Simulation summary

GGA-PBEsol predicts that a 2-atom W cluster on clean TiSi2(001) in the C54 structure (lowest-energy geometry found, no chemical reaction with the support) (remark: the same calculation in r2SCAN+rVV10 missed its lab check; rests on an intact structure that is metastable against reacting with the surface; the thin slab distorts; the surface is metastable, as it has a lower form) has an energy released per atom when isolated adatoms aggregate into the cluster (positive if exothermic) of 0.69 eV, a reaction energy for cluster(N) → cluster(N−1) + isolated adatom, all adsorbed of 1.38 eV, an energy per atom above the bulk-metal reference of 2.43 eV and a binding energy per atom relative to free atoms (positive = bound) of 6.71 eV.

LAK on r2SCAN geometries predicts that an In atom (bonded to 5 O and 1 H; to 5 O without the defect; 1.95 Å from the defect) at interstitial H (charge -1; as H on metal; nearest metals Ga at 1.9 Å, In at 1.9 Å, Ga at 3.0 Å, Ga at 3.2 Å and Ga at 3.3 Å) in amorphous multicomponent oxide with In, Ga and Zn cations in a mole ratio of 2:3:1 (remark: such values missed their lab check, which had only other elements; a learned potential made the glass; usually not the lowest form at this charge) has a nuclear quadrupole interaction constant C_Q(¹¹⁵In) of 211 MHz.

rev-vdW-DF2 gives an ordered monolayer of the phosphonic acid C4H11O3P (R-PO(OH)2 → RPO3H* + H*, R = butyl, H* on a surface anion) on clean rutile GeO2 (110) surface (molecular coverage 2.8 nm⁻², 1 per periodic cell) (remark: this kind of calculation missed its lab check; sensitive to the slab's thickness; such tilts were far too large) a tail-group tilt (from surface normal) of 69 °.

HSE predicts that a Bi dopant on a C site in silicon carbodiimide nitride (space group #41) (remark: this charge state isn't settled) has a d_min(Bi–N), q = +1 of 2.09 Å, an off-centre displacement of the Bi atom at charge +1 of 1.58 Å, a d_min(Bi–N), q = 0 of 2.04 Å, an off-centre displacement of the Bi atom at charge 0 of 1.17 Å, a d_min(Bi–N), q = -1 of 1.99 Å and an off-centre displacement of the Bi atom at charge -1 of 1.04 Å.

HSE predicts that C on Al's site next to Zn on Al's site in alpha-Al2O3 (space group R-3c) (charge +2, spin 1, about C1 symmetry, nucleus: O with 3 Al at 1.79 to 1.88 Å, 2.51 Å from the atom with the most spin) has a ¹⁷O HFC principal value A_ii (lowest in magnitude) of -2.49 MHz, an intermediate-magnitude principal value of the ¹⁷O hyperfine tensor of -4.48 MHz, a largest-magnitude principal value of the ¹⁷O hyperfine tensor of -19.2 MHz and a core-polarisation term of the isotropic ¹⁷O HFCC of 4.87 MHz.

r²SCAN predicts that an In atom (neighbours O at 2.02, 2.03, 2.03 and 2.14 Å; nearest metal In at 3.35 Å; 3.93 Å from the defect) at an O vacancy holding one H (charge 0; as H on metal; the missing O was bonded to 3 In; nearest metals Ga at 2.0 Å, In at 2.3 Å, In at 2.3 Å, In at 2.6 Å and In at 3.7 Å) in amorphous multicomponent oxide with In, Ga and Zn cations in a mole ratio of 4:1:1 (remark: a learned potential made the glass; the structure isn't a minimum in HSE06; it may ionize in a larger cell; this form is never the stable one in HSE06) has an integrated s spin density within the atom's PAW sphere of 0.004 electrons, a p-orbital spin population in the atom's PAW sphere of 0.004 electrons and a local d spin magnetization in the PAW sphere of 0.001 electrons.

LAK ΔSCF on r2SCAN geometries gives an O atom (neighbours Ga at 1.86 Å (which has 4 O), Ga at 1.87 Å (4 O), Ga at 1.88 Å (4 O)) in amorphous Ga-Zn oxide (Ga:Zn = 2:1) (defect-free, quenched sample 8) (remark: not checked against measurements; a learned potential made the glass) a ΔE_B(O 1s) with respect to the pristine-film O average of 0.75 eV.

HSE06 + transition-state theory with a kT/h prefactor gives a Ga dangling bond (backed by two As and one O) near the interface of Al2O3 on cation-terminated In0.5Ga0.5As(001) (0.5 Å into the In0.5Ga0.5As from interface 2, the lower cation-terminated (001) face of In0.5Ga0.5As against Al2O3, total charge -1, reaction: Ga-H + H in a bond of the channel → bare Ga + H2) (remark: one path at one site in one model; the bonds that change differ from those named; not checked against measurements) an order of magnitude, log10(k/s⁻¹), of the forward rate with zero-point vibrational energy correction at 125 °C of 3.6, an order of magnitude, log10(k/s⁻¹), of the forward rate with zero-point vibrational energy correction at 400 °C of 7.6, a common logarithm of the zero-point-corrected back-reaction rate in s⁻¹ at 125 °C of 5.4 and a common logarithm of the zero-point-corrected back-reaction rate in s⁻¹ at 400 °C of 8.7.

HSE06-D3(BJ)//r2SCAN+rVV10 with a CCSD(T) cluster correction gives the reaction O-SiCl3* + OH → O-SiCl2(OH)* + Cl (ligand's substitution by a radical; following O-H* + SiCl4 → O-SiCl3* + HCl; the grafted Si is bonded to one O of the surface) on OH-terminated α-cristobalite SiO2(101) with 4.9 OH nm⁻² as single silanols (1.63 nm² surface cell) (remark: not checked against measurements; a barrierless path may exist; a lower path may exist) a reaction barrier with respect to the adsorbed initial state of 0.20 eV, an energy of the activated complex with the isolated reactants taken as zero of 0.17 eV, a back-reaction barrier from the surface-bound products of 1.50 eV and an overall barrier height including desorption, max(E_j − E_i) over all states i and later states j of 0.28 eV.

ωB97M-V/SMD//B3LYP-D4 gives the aqueous cleavage of the Ge-O bond of Ge(OH)3-OGe(OH)3 (a cluster model of GeO2) by OH⁻ (no further explicit waters, etchant at 1 mol/L, associative path) (remark: this method missed its lab check; with so few waters the barrier may be far off) a largest free energy barrier at 25 °C measured from the reactants or any preceding minimum of 33.5 kJ mol⁻¹ and a base-10 logarithm of the per-bond Eyring rate in s⁻¹ at 25 °C and an etchant concentration of 1 mol L⁻¹ of 6.9.

PBEsol ΔSCF on r2SCAN+rVV10 geometries predicts that a surface Ti atom (bonded to H and 10 Ti, and to O and C of the adsorbate; 0.1 Å above the adsorbate-free surface's top heavy atom) beside reacted acetylacetone (enol) (split into C5H7O (on Ti), O (on Ti) and H (on Ti)) on bare Ti(0001) slab (coverage 0.84 × 10¹⁴ cm⁻²) (remark: its lab check passed, but had no case like this; other products may be lower) has a Ti 2p3/2 core-level binding energy relative to E_F (calibrated against one experimental peak) of 453.93 eV and a Ti 2p3/2 BE shift from the substrate signal of 0.19 eV.

r²SCAN predicts that interstitial F in amorphous In-Zn oxide (In:Zn = 2:1) (charge -1, as a fluoride ion, with F bonded to Zn at 2.07 Å, In at 2.12 Å, Zn at 2.49 Å) (remark: a learned potential made the glass) has a wavenumber of the highest harmonic normal mode of the defect in a frozen host of 423 1/cm and a Bader partial charge on that fluorine of -0.81 e.